Calculated properties

## TlAgCrCl6 in C2
r²SCAN+U+rVV10 results
minimum chromium–chlorine bond distance d_min: 2.32 Å
minimum silver–chlorine bond distance d_min: 2.48 Å
minimum thallium–chlorine bond distance d_min: 3.05 Å

## RbBiCr2O8 in Pnna, #52
DFT (r2SCAN) results
minimum chromium–oxygen bond distance d_min: 1.61 Å
minimum bismuth–oxygen bond distance d_min: 2.20 Å
minimum rubidium–oxygen bond distance d_min: 2.88 Å

## BaV2SiO8 in C2/m, #12
DFT (r2SCAN) results
minimum vanadium–oxygen bond distance d_min: 1.66 Å
minimum silicon–oxygen bond distance d_min: 1.76 Å
minimum barium–oxygen bond distance d_min: 2.77 Å

## Pm3Sm5N8 in R-3m, #166
DFT (r2SCAN) results
minimum samarium–nitrogen bond distance d_min: 2.53 Å
minimum promethium–nitrogen bond distance d_min: 2.54 Å

## Ra2GdCu2CoO7 in Pmmm, #47
r²SCAN+U results
minimum cobalt–oxygen bond distance d_min: 1.79 Å
minimum copper–oxygen bond distance d_min: 1.95 Å
minimum gadolinium–oxygen bond distance d_min: 2.43 Å
minimum radium–oxygen bond distance d_min: 2.79 Å

## Zr4InGe in P4/mcc, #124
DFT (r2SCAN) results
distance between nearest germanium atoms: 2.78 Å
distance between nearest indium atoms: 2.78 Å
minimum zirconium–germanium bond distance d_min: 2.86 Å

## AgPtF6 in C2/m
DFT (r2SCAN) results
minimum platinum–fluorine bond distance d_min: 1.93 Å
minimum silver–fluorine bond distance d_min: 2.15 Å

## Li2PbMgO4 in I-4m2, #119
DFT (r2SCAN) results
minimum magnesium–oxygen bond distance d_min: 2.07 Å
minimum lead–oxygen bond distance d_min: 2.12 Å
minimum lithium–oxygen bond distance d_min: 2.17 Å

## Sr8PdIn2 in C2/m, #12
DFT (r2SCAN) results
minimum strontium–palladium bond distance d_min: 3.21 Å
minimum strontium–indium bond distance d_min: 3.40 Å

## BaSrPdO3 in Imm2, #44
DFT (r2SCAN) results
minimum palladium–oxygen bond distance d_min: 2.03 Å
minimum strontium–oxygen bond distance d_min: 2.53 Å
minimum barium–oxygen bond distance d_min: 2.59 Å

## La3Ni2In3 in P-62m, #189
DFT (r2SCAN) results
minimum lanthanum–nickel bond distance d_min: 3.02 Å
minimum nickel–indium bond distance d_min: 3.05 Å

## Li3(NH)(NH2) in Pm
DFT (r2SCAN) results
minimum nitrogen–hydrogen bond distance d_min: 1.02 Å
minimum lithium–nitrogen bond distance d_min: 1.93 Å

## Na3Sm2TmSe6 in C2/m, #12
r²SCAN+rVV10 results
minimum thulium–selenium bond distance d_min: 2.83 Å
minimum samarium–selenium bond distance d_min: 2.91 Å
minimum sodium–selenium bond distance d_min: 2.98 Å

## Ti4Mn3Ru in Pmmm, #47
DFT (r2SCAN) results
minimum titanium–manganese bond distance d_min: 2.59 Å
minimum titanium–ruthenium bond distance d_min: 2.62 Å

## Au5In4Ga in P1, #1
DFT (r2SCAN) results
minimum gold–gallium bond distance d_min: 2.61 Å
minimum gold–indium bond distance d_min: 2.76 Å

## Fr3MoF7 in P4/mbm, #127
r²SCAN+U results
minimum molybdenum–fluorine bond distance d_min: 1.94 Å
minimum francium–fluorine bond distance d_min: 3.04 Å

## Ba4PdBi2Sb2 in C2/m, #12
r²SCAN+rVV10 results
minimum palladium–antimony bond distance d_min: 2.63 Å
distance between nearest bismuth atoms: 3.13 Å
minimum barium–palladium bond distance d_min: 3.29 Å

## WMoTe3Se in P3m1, #156
r²SCAN+rVV10 results
minimum tungsten–selenium bond distance d_min: 2.57 Å
minimum molybdenum–tellurium bond distance d_min: 2.71 Å
minimum tungsten–tellurium bond distance d_min: 2.71 Å

## NaCdAuTe2 in Pccm, #49
r²SCAN+rVV10 results
minimum gold–tellurium bond distance d_min: 2.61 Å
minimum cadmium–tellurium bond distance d_min: 2.86 Å
minimum sodium–tellurium bond distance d_min: 3.11 Å

## Pd3Ag in Pmm2, #25
DFT (r2SCAN) results
distance between nearest silver atoms: 2.75 Å
distance between nearest palladium atoms: 2.75 Å

## Sn8O5(PO4)2 in C2/m, #12
DFT (r2SCAN) results
minimum phosphorus–oxygen bond distance d_min: 1.54 Å
minimum tin–oxygen bond distance d_min: 2.10 Å

## C12H16ClCuN4O5 in P-1
r²SCAN+rVV10 results
minimum hydrogen–carbon bond distance d_min: 1.08 Å
minimum carbon–oxygen bond distance d_min: 1.14 Å
minimum nitrogen–carbon bond distance d_min: 1.34 Å
minimum oxygen–chlorine bond distance d_min: 1.44 Å
minimum copper–carbon bond distance d_min: 1.77 Å

## CaPdGa4 in Pmma
DFT (r2SCAN) results
minimum palladium–gallium bond distance d_min: 2.41 Å
minimum calcium–palladium bond distance d_min: 2.95 Å

## LaGdAu2Ge2 in P3m1, #156
DFT (r2SCAN) results
minimum gold–germanium bond distance d_min: 2.59 Å
minimum gadolinium–gold bond distance d_min: 3.06 Å
minimum lanthanum–germanium bond distance d_min: 3.13 Å

## Na3SmDy2S6 in C2/m
DFT (r2SCAN) results
minimum dysprosium–sulfur bond distance d_min: 2.75 Å
minimum samarium–sulfur bond distance d_min: 2.80 Å
minimum sodium–sulfur bond distance d_min: 2.89 Å

## MgZrGa in I4/mmm
DFT (r2SCAN) results
minimum zirconium–gallium bond distance d_min: 2.75 Å
distance between nearest magnesium atoms: 2.82 Å

## K6Po2Se in Immm, #71
r²SCAN+rVV10 results
minimum potassium–selenium bond distance d_min: 3.34 Å
minimum potassium–polonium bond distance d_min: 3.55 Å

## Sc4RhAgAu2 in R-3m, #166
DFT (r2SCAN) results
minimum scandium–rhodium bond distance d_min: 2.77 Å
minimum scandium–gold bond distance d_min: 2.84 Å
minimum scandium–silver bond distance d_min: 2.95 Å

## TiTa4Mo in C2/m, #12
DFT (r2SCAN) results
minimum tantalum–molybdenum bond distance d_min: 2.73 Å
minimum titanium–tantalum bond distance d_min: 2.83 Å

## V2Fe21B6 in Fm-3m, #225
DFT (r2SCAN) results
minimum iron–boron bond distance d_min: 2.11 Å
distance between nearest iron atoms: 2.36 Å
minimum vanadium–iron bond distance d_min: 2.43 Å

## BaCaCu2 in Amm2, #38
DFT (r2SCAN) results
distance between nearest copper atoms: 2.46 Å
minimum calcium–copper bond distance d_min: 2.93 Å
minimum barium–copper bond distance d_min: 3.33 Å

## lithium tantalate (LiTaO3) in P4/mbm, #127
DFT (r2SCAN) results
minimum tantalum–oxygen bond distance d_min: 1.96 Å
minimum lithium–oxygen bond distance d_min: 2.38 Å